| Crystal | Theory | Remark | Migration barrier of the Mg interstitial or interstitialcy (along [1-10]) [eV] | Migration barrier of the Mg interstitial or interstitialcy (along [11-4]) [eV] |
|---|---|---|---|---|
| Mg diffusion along the Σ9 (221)[1-10] symmetric tilt grain boundary in fcc Cu | RPBE | the same calculation in r2SCAN missed its lab check; may depend on the cell's width | 0.50 | 0.75 |